PBEsol+DMFT run on MnPt5P (P4/mmm, no. 123), Ag(Pt) (11-fold site), site fraction 1/20 finished: maximum PM-phase persistent d-shell moment = 4.148 Bohr magnetons, instantaneous d-shell moment (maximum over sites) = 4.225 Bohr magnetons
PBEsol+DMFT run on B1 CrN, F(N), site fraction 1/16 (remark: not the ground state) finished: maximum PM-phase persistent d-shell moment = 2.618 Bohr magnetons, instantaneous d-shell moment (maximum over sites) = 2.898 Bohr magnetons